crystal & system & functional & remark & quadrupole coupling C_Q of ¹¹⁵In [MHz] & field-gradient asymmetry η \\
\hline
amorphous InGaZnO$_{4}$ cooled from the melt at 3 K/ps & In atom (bonded to 5 O and 1 H; to 6 O without the defect; 2.02 Å from the defect) at an O vacancy holding one H (charge +1; as H on metal; the missing O was bonded to 2 In and 1 Ga; nearest metals Ga at 1.9 Å, In at 2.0 Å, In at 2.4 Å, Ga at 3.3 Å and Zn at 3.4 Å) & r2SCAN & such values missed their lab check, which had only other elements; a learned potential made the glass & -154 & 0.76 \\